First-principles data

NbMo2Si6 (C222, orthorhombic) by DFT-LDA -> energy of formation -0.58 eV per atom
TaNb2TiC4 (P3m1) by r²SCAN+rVV10 -> energy of formation -0.32 eV per atom
HfPt3S6Se2 (P3m1, trigonal) by rVV10 -> energy of formation -0.73 eV per atom
Sc2InAl3Sb6 (Pm, monoclinic) by r²SCAN+SOC (remark: doubtful: it includes the strain energy of another functional's geometry) -> energy of formation -0.31 eV per atom
ZrVSe2Te2 (P2/m) by r²SCAN+rVV10 -> energy of formation -0.96 eV per atom
ZnTa2N4 (Fd-3m) by MACE-MPA-0 (machine-learned potential) -> energy of formation -0.84 eV per atom
Ba4SrTe5 (R-3m) by SevenNet-0 (machine-learned potential) -> energy of formation -1.83 eV per atom
NaBSiS4 (I-4, tetragonal) by GGA-PBEsol -> energy of formation -0.72 eV per atom
MgMoTeO6 (P312) by r²SCAN -> energy of formation -1.81 eV per atom
Na5Ga2 (R-3m, rhombohedral) by BEEF-vdW -> energy of formation -0.03 eV per atom
Ca2AlBiO6 (I4/m, tetragonal) by HSE -> energy of formation -2.30 eV per atom
Ge2BiAsTe5 (Cm, monoclinic) by MACE-MPA-0 (machine-learned potential) -> energy of formation -0.08 eV per atom